Formula  Symmetry  Theory  Lowest zone-center optical phonon frequency (negative if imaginary) [1/cm]
orthorhombic Ge1 Hf1 O8 Si2  Cmm2, no. 35  MACE-MPA-0 (machine-learned potential)  112.6